- amorphous InGaZnO4 cooled from the melt at 270 K/ps, O atom (bonded to 1 In, 1 Ga and 1 Zn; 3.62 Å from the defect) at an O vacancy holding two H (charge 0; as two H on metals; the missing O was bonded to 3 Zn; nearest metals Zn at 1.6 Å, Zn at 2.1 Å, Zn at 2.3 Å, Zn at 3.1 Å and In at 3.7 Å): LAK on r²SCAN geometries (remark: such values missed their lab check; a learned potential made the glass) oxygen-17 quadrupolar coupling C_Q 3.40 MHz
- amorphous In-Ga-Zn-O (In:Ga:Zn = 1:2:1), O atom (bonded to 1 In, 1 Ga and 1 Zn; 3.28 Å from the defect) at an O vacancy holding one H (charge -1; as H on metal; the missing O was bonded to 1 In, 2 Ga and 1 Zn; nearest metals Ga at 1.8 Å, In at 2.0 Å, In at 2.2 Å, Zn at 2.5 Å and In at 3.2 Å): LAK on r²SCAN geometries (remark: such values missed their lab check; a learned potential made the glass; the structure isn't a minimum in HSE06; metals trap two of the electrons, and in HSE06 such forms are almost never as stable as charge +1) oxygen-17 quadrupolar coupling C_Q 4.64 MHz